## ZrCuSiAs-type ZnLaAsO, electrons as charge carriers
r²SCAN + SOC results
remark: The undoped crystal's own electrons and holes change the coefficient by 10 μV/K or more up to 10¹⁸ per cm³ at 900 K, and the second set's often at heavier doping and lower temperature too. Those values hang on the gap, and on giving electrons and holes the same relaxation time. r2SCAN usually makes a gap too narrow. HSE06 gives these bands a gap of 1.21 eV
S at carrier concentration 1e+18 cm⁻³ and T = 900 K: -424 uV/K
S at carrier concentration 1e+19 cm⁻³ and T = 900 K: -307 uV/K
S at carrier concentration 1e+20 cm⁻³ and T = 900 K: -135 uV/K

## orthorhombic SnGeO4 [Cmmm, No. 65], p-type conduction
HSE06 + SOC results
S at carrier concentration 1e+18 cm⁻³ and T = 900 K: 696 uV/K
S at carrier concentration 1e+19 cm⁻³ and T = 900 K: 498 uV/K
S at carrier concentration 1e+20 cm⁻³ and T = 900 K: 304 uV/K
S at carrier concentration 1e+21 cm⁻³ and T = 900 K: 139 uV/K

## tetragonal WSc2O6 [P4_2/mnm, No. 136], electrons as charge carriers
r²SCAN + SOC results
S at carrier concentration 1e+18 cm⁻³ and T = 900 K: -770 uV/K
S at carrier concentration 1e+19 cm⁻³ and T = 900 K: -572 uV/K
S at carrier concentration 1e+20 cm⁻³ and T = 900 K: -374 uV/K
S at carrier concentration 1e+21 cm⁻³ and T = 900 K: -178 uV/K

## trigonal Al2SrGe2O8 [P-3, No. 147], electrons as charge carriers
r²SCAN + SOC results
S at carrier concentration 1e+18 cm⁻³ and T = 900 K: -534 uV/K
S at carrier concentration 1e+19 cm⁻³ and T = 900 K: -337 uV/K
S at carrier concentration 1e+20 cm⁻³ and T = 900 K: -155 uV/K

## monoclinic Au2MgF8 [P2_1/c, No. 14], electrons as charge carriers
HSE06 + SOC results
S at carrier concentration 1e+18 cm⁻³ and T = 900 K: -794 uV/K
S at carrier concentration 1e+19 cm⁻³ and T = 900 K: -596 uV/K
S at carrier concentration 1e+20 cm⁻³ and T = 900 K: -397 uV/K
S at carrier concentration 1e+21 cm⁻³ and T = 900 K: -197 uV/K

## wurtzite AlP [P63mc], electrons
HSE06 + SOC results
S at carrier concentration 1e+18 cm⁻³ and T = 900 K: -701 uV/K
S at carrier concentration 1e+19 cm⁻³ and T = 900 K: -503 uV/K
S at carrier concentration 1e+20 cm⁻³ and T = 900 K: -311 uV/K
S at carrier concentration 1e+21 cm⁻³ and T = 900 K: -144 uV/K

## monoclinic Ag6Te2Se [C2/m, No. 12], electrons as charge carriers
r²SCAN + SOC results
remark: The undoped crystal's own electrons and holes change the coefficient by 10 μV/K or more up to 10¹⁸ per cm³ at 300 K, up to 10¹⁹ at 600 K and up to 10¹⁹ at 900 K, and the second set's often at heavier doping and lower temperature too. Those values hang on the gap, and on giving electrons and holes the same relaxation time. r2SCAN usually makes a gap too narrow. HSE06 gives these bands a gap of 0.07 eV
S at carrier concentration 1e+18 cm⁻³ and T = 900 K: -52 uV/K
S at carrier concentration 1e+19 cm⁻³ and T = 900 K: -78 uV/K
S at carrier concentration 1e+20 cm⁻³ and T = 900 K: -129 uV/K

## perovskite CdCsF3, electrons as charge carriers
r²SCAN + SOC results
S at carrier concentration 1e+18 cm⁻³ and T = 900 K: -527 uV/K
S at carrier concentration 1e+19 cm⁻³ and T = 900 K: -330 uV/K
S at carrier concentration 1e+20 cm⁻³ and T = 900 K: -149 uV/K

## orthorhombic Sc2CaS4 [Pnma, No. 62], p-type conduction
r²SCAN + SOC results
S at carrier concentration 1e+18 cm⁻³ and T = 900 K: 656 uV/K
S at carrier concentration 1e+19 cm⁻³ and T = 900 K: 458 uV/K
S at carrier concentration 1e+20 cm⁻³ and T = 900 K: 266 uV/K
S at carrier concentration 1e+21 cm⁻³ and T = 900 K: 117 uV/K

## hexagonal HoLiGe [P-62m, No. 189], electrons as charge carriers
r²SCAN + SOC results
remark: The undoped crystal's own electrons and holes change the coefficient by 10 μV/K or more up to 10²⁰ per cm³ at 300 K, up to 10²⁰ at 600 K and up to 10²⁰ at 900 K, and the second set's often at heavier doping and lower temperature too. Those values hang on the overlap, and on giving electrons and holes the same relaxation time. r2SCAN can close a real gap. In the DFT code and without spin-orbit coupling, HSE06 gives these bands no gap
S at carrier concentration 1e+18 cm⁻³ and T = 900 K: -26 uV/K
S at carrier concentration 1e+19 cm⁻³ and T = 900 K: -28 uV/K
S at carrier concentration 1e+20 cm⁻³ and T = 900 K: -47 uV/K
S at carrier concentration 1e+21 cm⁻³ and T = 900 K: -42 uV/K

## Cu2ZrTe3 [C2/m], electrons
HSE06 + SOC results
S at carrier concentration 1e+18 cm⁻³ and T = 900 K: 10 uV/K
S at carrier concentration 1e+19 cm⁻³ and T = 900 K: -40 uV/K
S at carrier concentration 1e+20 cm⁻³ and T = 900 K: -195 uV/K
S at carrier concentration 1e+21 cm⁻³ and T = 900 K: -65 uV/K

## hexagonal GaScZn3BaO7 [P6_3mc, No. 186], p-type conduction
r²SCAN + SOC results
S at carrier concentration 1e+18 cm⁻³ and T = 900 K: 841 uV/K
S at carrier concentration 1e+19 cm⁻³ and T = 900 K: 643 uV/K
S at carrier concentration 1e+20 cm⁻³ and T = 900 K: 444 uV/K
S at carrier concentration 1e+21 cm⁻³ and T = 900 K: 245 uV/K

## trigonal PtZnTeO6 [P-31c, No. 163], electrons as charge carriers
r²SCAN + SOC results
S at carrier concentration 1e+18 cm⁻³ and T = 900 K: -561 uV/K
S at carrier concentration 1e+19 cm⁻³ and T = 900 K: -367 uV/K
S at carrier concentration 1e+20 cm⁻³ and T = 900 K: -202 uV/K
S at carrier concentration 1e+21 cm⁻³ and T = 900 K: -108 uV/K

## tetragonal MgCu2GeSe4 [I-42m, No. 121], electrons as charge carriers
r²SCAN + SOC results
remark: The undoped crystal's own electrons and holes change the coefficient by 10 μV/K or more up to 10¹⁸ per cm³ at 600 K and up to 10¹⁹ at 900 K, and the second set's often at heavier doping and lower temperature too. Those values hang on the gap, and on giving electrons and holes the same relaxation time. r2SCAN usually makes a gap too narrow. HSE06 gives these bands a gap of 1.15 eV
S at carrier concentration 1e+18 cm⁻³ and T = 900 K: -182 uV/K
S at carrier concentration 1e+19 cm⁻³ and T = 900 K: -230 uV/K
S at carrier concentration 1e+20 cm⁻³ and T = 900 K: -156 uV/K

## cubic InCu4Sc [F-43m, No. 216], electrons as charge carriers
HSE06 + SOC results
S at carrier concentration 1e+18 cm⁻³ and T = 900 K: 33 uV/K
S at carrier concentration 1e+19 cm⁻³ and T = 900 K: 31 uV/K
S at carrier concentration 1e+20 cm⁻³ and T = 900 K: 13 uV/K
S at carrier concentration 1e+21 cm⁻³ and T = 900 K: -50 uV/K

## K2Sn(OH)6 [R-3], holes
r²SCAN + SOC results
remark: The holes are so heavy that they may hop rather than move in bands, which the calculation assumes
S at carrier concentration 1e+18 cm⁻³ and T = 900 K: 880 uV/K
S at carrier concentration 1e+19 cm⁻³ and T = 900 K: 682 uV/K
S at carrier concentration 1e+20 cm⁻³ and T = 900 K: 484 uV/K
S at carrier concentration 1e+21 cm⁻³ and T = 900 K: 285 uV/K